formula	case	functional	length of the new B-O bond in the product [Å]
α-cristobalite SiO2(101) at a hydroxyl coverage of 4.9 nm⁻² (one OH per silanol Si)	reaction O-H* + B(OiPr)3 → O-B(OiPr)2* + iPrOH (first ligand exchange), A_cell = 1.63 nm²	r2SCAN+rVV10	1.36